Calculated properties

formula  space group  system  theory  result
Au₄BiPd₄  -  (100) thin film, around 9 Å in thickness, indices relative to the ordered structure's axes, outermost Au exchanged for Cu  DFT (PBEsol)  ⟨dNN⟩ 2.685 Å; separation of the outermost nuclei along the surface normal 6.917 Å; distance from a substituted site to the nearest host atom in the film 2.598 Å
Co₂Fe₂Ge  No. 166  (0001)-oriented surface, 8.2 Å thick layer  r2SCAN meta-GGA  ⟨dNN⟩ 2.355 Å; distance between the top and bottom atomic planes of the slab 7.090 Å; smallest interatomic separation 2.333 Å